First-principles data

Experiment gives Ge (Fd-3m) a surface energy of 1.06 J/m² ({111} implied).
Task: estimate the r2SCAN result for the (10-10) face of 4H-Ge (Ge-terminated, with 2 Ge beneath).
Answer: surface energy 1.1 J/m²

Task: estimate the r2SCAN result for the (10-10) surface of Ba3YRu2O9 in P63/mmc (ending in half a plane of Ba2Y2 over O).
Answer: surface energy 1.3 J/m²

Q: What does r²SCAN+U give for the (01-1) face of SrZnNiP<sub>2</sub>O<sub>8</sub> in P-1, #2 (terminated by 2 O, with O beneath)?
A: The surface energy is 0.5 J/m².

Q: What does r²SCAN+rVV10 give for the (010) surface of Sr5CaSe6 in C2/m (ending in Sr2Se2 over SrCaSe2)?
A: The surface energy is 0.9 J/m².

Q: What does r2SCAN give for the (100) surface of La2Pd2In in P4/mbm (ending in half a plane of In over Pd)?
A: The surface energy is 1.1 J/m².

Q: What does r2SCAN give for the (10-10) face of PtY<sub>2</sub>Si<sub>3</sub> in P6/mmm, #191 (terminated by a half layer of Y, with 2 Si beneath)?
A: The surface energy is 1.6 J/m².

Q: What does r2SCAN give for the (100) surface of Si3C in P-4m2 (ending in half a plane of SiC over 2 Si)?
A: The surface energy is 1.4 J/m².

Q: What does r2SCAN give for the (0001) face of Ni<sub>9</sub>Mg<sub>2</sub>Ca in R-3m, #166 (terminated by a half layer of Ni, with Mg beneath)?
A: The surface energy is 1.9 J/m².

Q: What does r2SCAN give for the (131) face of ZnCd<sub>5</sub>O<sub>6</sub> in C2/m, #12 (ZnCd5O6-terminated, with ZnCd5O6 beneath)?
A: The surface energy is 0.7 J/m².

Q: What does r²SCAN+rVV10 give for the (11-20) face of Hg<sub>4</sub>MgS<sub>5</sub> in P3m1, #156 (Hg4MgS5-terminated, with Hg4MgS5 beneath)?
A: The surface energy is 0.4 J/m².

Task: estimate the r2SCAN result for the (110) face of TiSc<sub>2</sub>O<sub>5</sub> in Cmc2<sub>1</sub>, #36 (terminated by 2 O, with O beneath).
Answer: surface energy 0.9 J/m²

Task: estimate the r2SCAN result for the (110) face of CoSF in P2/m, #10 (F-terminated, with S beneath).
Answer: surface energy 0.6 J/m²

Q: What does r2SCAN give for the (100) face of Al<sub>4</sub>NiFe<sub>3</sub> in P4/mmm, #123 (terminated by a half layer of Al, with Fe<sub>3</sub>Ni beneath)?
A: The surface energy is 2.1 J/m².

Q: What does r2SCAN give for the (21-1) face of Zn<sub>3</sub>(HPO<sub>4</sub>)(SeO<sub>3</sub>)<sub>2</sub>·H<sub>2</sub>O in P-1, #2 (O-terminated, with HO<sub>8</sub>Se beneath)?
A: The surface energy is 0.7 J/m².

Q: What does r²SCAN+U give for the (010) face of IrCoCa<sub>2</sub>O<sub>6</sub> in P2<sub>1</sub>/c, #14 (O-terminated, with O, pattern: 1 of 2 that end so beneath)?
A: The surface energy is 1.2 J/m².

Q: What does r2SCAN give for the (10-2) surface of BiTa3O9 in P21/m (ending in 2 O over 2 O and O)?
A: The surface energy is 0.8 J/m².

Q: What does r2SCAN give for the (112) surface of MgCdS2 in P-4m2 (ending in MgCdS2 over MgCdS2)?
A: The surface energy is 0.6 J/m².

Task: estimate the r2SCAN result for the (110) face of alpha′-InAg<sub>3</sub> in Pm-3m, #221 (terminated by a half layer of Ag, with AgIn beneath).
Answer: surface energy 0.9 J/m²

Task: estimate the r²SCAN+U result for the (110) face of SnCrGeO<sub>6</sub> in P4<sub>2</sub>nm, #102 (terminated by 2 O, with O beneath).
Answer: surface energy 0.9 J/m²

Task: estimate the r2SCAN result for the (010) surface of PdAuF5 in P-1 (ending in half a plane of Au over F).
Answer: surface energy 0.3 J/m²

Task: estimate the r²SCAN+U result for the (001) face of Co<sub>2</sub>K<sub>6</sub>O<sub>7</sub> in P2<sub>1</sub>/c, #14 (O-terminated, with K and CoO beneath).
Answer: surface energy 0.5 J/m²

Task: estimate the r2SCAN result for the (102) face of CuBa<sub>2</sub>F<sub>6</sub> in I4/mmm, #139 (terminated by a half layer of F, with Ba beneath).
Answer: surface energy 0.6 J/m²

Q: What does r2SCAN give for the (30-1) face of Cr<sub>2</sub>NiS<sub>4</sub> in C2/m, #12 (terminated by 2 S, with NiCr<sub>2</sub> beneath)?
A: The surface energy is 0.7 J/m².

Q: What does r²SCAN+U give for the (10-12) face of CsFe<sub>3</sub>Se<sub>2</sub>O<sub>6</sub>F<sub>6</sub> in P-3m1, #164 (F-terminated, with O beneath)?
A: The surface energy is 0.5 J/m².

Task: estimate the r2SCAN result for the (110) face of AlMgLa<sub>3</sub>SrO<sub>8</sub> in Amm2, #38 (AlMgLa3SrO8-terminated, with AlMgLa3SrO8 beneath).
Answer: surface energy 1.2 J/m²

Task: estimate the r2SCAN result for the (001) face of monoclinic Pt<sub>3</sub>Si (terminated by a half layer of Pt, with Pt beneath).
Answer: surface energy 1.8 J/m²

Q: What does r²SCAN+rVV10 give for the (010) surface of AgAuTe4 in P2/c (ending in Ag over 2 Te)?
A: The surface energy is 0.4 J/m².

Q: What does r2SCAN give for the (0001) face of Al<sub>9</sub>Fe<sub>2</sub>Ba in P6/mmm, #191 (terminated by a half layer of Al, with BaFe<sub>2</sub>Al<sub>3</sub> beneath)?
A: The surface energy is 1.5 J/m².

Task: estimate the r²SCAN+U result for the (001) face of FeNaK<sub>2</sub>O<sub>3</sub> in Cmme, #67 (terminated by a half layer of Na, with K beneath).
Answer: surface energy 0.8 J/m²

Q: What does r2SCAN give for the (101) face of InSc<sub>2</sub>YO in P4/mmm, #123 (terminated by a half layer of ScInO, with YSc beneath)?
A: The surface energy is 1.2 J/m².

Task: estimate the r2SCAN result for the (001) face of Zn<sub>5</sub>Ba in Cmcm, #63 (terminated by a half layer of Zn, with BaZn<sub>3</sub> beneath).
Answer: surface energy 1.0 J/m²

Q: What does r2SCAN give for the (11-20) face of IrMgSr<sub>3</sub>O<sub>6</sub> in R-3c, #167 (terminated by 2 Sr, with 2 O beneath)?
A: The surface energy is 1.1 J/m².